First-principles data

LiBaAs [P-6m2], Fe on Li's site; r2SCAN+rVV10 with HSE06 band edges; zero-phonon line for hole capture in charge state 0 1.01 eV; reorganization energy for hole capture by the q = 0 defect 0.28 eV; average phonon energy ⟨ħω⟩ for hole trapping at a defect of charge 0 20 meV; S (Huang–Rhys, lower bound) for h⁺ capture at q = 0 13.9; ΔEb (classical, nonradiative hole capture, q = 0) 0.48 eV; emission maximum assuming radiative hole capture by a center of charge 0 0.73 eV